First-principles data

NbVN2 in P-6 | GGA-PBEsol (remark: without LO-TO splitting) | top optical phonon: 664 cm-1
PdCuSi2 in P4/mmm | HSE06 (remark: doubtful: it includes the strain energy of another functional's geometry) | energy of formation: 0.0 eV/atom
YZr2N3 in P-3m1 | GGA-PBEsol | density of states within about 0.2 eV of the Fermi level: 0.266 states/eV per atom | shear modulus (Hill average): 157.1 GPa | Young's modulus (Hill average): 385.5 GPa | elastic constant C11: 432.9 GPa | elastic constant C12: 124.5 GPa | elastic constant C13: 145.2 GPa
K4Li4Te3Se in Pm | HSE06 | computed band gap: 3.2 eV